According to GGA-PBEsol, Rb2Hg7 (P-3m1) has a theoretical E_g of 0.00 eV.
At the PBE0 level, monoclinic Al1 In1 O14 Sc2 Si4 (C2) shows a theoretical E_g of 6.61 eV.